Computed values

tBuNH2 adsorbed on hydroxylated anatase TiO2(001), with 4.7 terminal OH per nm², coverage 0.78 per nm², reacted: C4H12N (with H from the surface, unbound)
functional: RPBE-D3//r2SCAN+rVV10
remark: not checked against measurements; the real surface's reconstruction is left out; other products may be lower
reaction energy for chemisorption from the gas, with reaction at the surface (negative = exothermic): -1.37 eV

splitting of surface-bound CuO(Me-amd) into CuO and Me-amd adsorbates on the (111) face of copper, Me-amd: N,N'-dimethylacetamidinate
functional: harmonic transition-state theory on r2SCAN+rVV10//rev-vdW-DF2
remark: the same calculation in rev-vdW-DF2 missed its lab check on barriers
base-10 logarithm of the forward reaction rate constant in s⁻¹ at 200 °C: 3.7
base-10 logarithm of the forward reaction rate constant in s⁻¹ at 300 °C: 5.3
base-10 logarithm of the forward reaction rate constant in s⁻¹ at 400 °C: 6.4
lg(k$_{rev}$/s⁻¹) at 300 °C, site-normalised, unit coverages: 11.5